Calculated properties

| Crystal | Theory | Remark | Result |
|---|---|---|---|
| Pm-3m CsBr(110) on F-43m GaAs(100) | r2SCAN+rVV10 | - | work of separation 0.337 J/m²; shortest distance across 2.52 Å; interface dipole -1.22 eV |
| monoclinic Pd₅B₂(100) grown on rhombohedral Bi₂GeTe₄(0001) | r2SCAN+rVV10 | this method failed a lab check: work of separation | work of separation 1.30 J/m² |
| tetragonal TiAl₃(101) grown on L10 NbIr(101) | r2SCAN+rVV10 | - | work of separation 4.12 J/m²; shortest distance across 2.43 Å; contact potential 0.0915 eV |
| P63mc CdS(10-10) on R-3m CdCN2(01-12) | r2SCAN+rVV10 | - | work of separation 0.511 J/m²; shortest distance across 2.36 Å; interface dipole 0.785 eV |
| orthorhombic AlInN₂(010) [wurtzite (10-10)] grown on trigonal MgCl₂(0001) | r2SCAN+rVV10 | - | work of separation 0.310 J/m²; shortest distance across 3.36 Å; interface dipole 0.378 eV |
| Pnma PdSi(011) on I-4 Cu2ZnSnS4(100) | r2SCAN+rVV10 | this method failed a lab check: work of separation | work of separation 1.34 J/m² |
| AlGeTe₃ bilayer | r2SCAN+rVV10 | this method failed a lab check: work of separation | work of separation 0.245 J/m² |
| cubic Ar(110) grown on c-BN(110) | r2SCAN+rVV10 | - | work of separation 0.131 J/m²; shortest distance across 3.12 Å; interface dipole -0.285 eV |
| tetragonal KGa₃(110) grown on orthorhombic GeS(100) | r2SCAN+rVV10 | - | work of separation 0.545 J/m²; shortest distance across 2.68 Å; interface dipole -1.38 eV |
| PbFCl-type LaSF(001) grown on tetragonal ZnGeAs₂(100) | r2SCAN+rVV10 | - | work of separation 0.807 J/m²; shortest distance across 2.44 Å; interface dipole 0.0342 eV |
| CrB-type NiB(010) grown on fcc Co(111) | r2SCAN+rVV10 | - | work of separation 3.54 J/m²; shortest distance across 2.02 Å; contact potential -0.0541 eV |
| cubic ScPd₃(111) grown on MAX-phase V₂GaC(0001) | r2SCAN+rVV10 | - | work of separation 4.51 J/m²; shortest distance across 2.67 Å; contact potential -0.430 eV |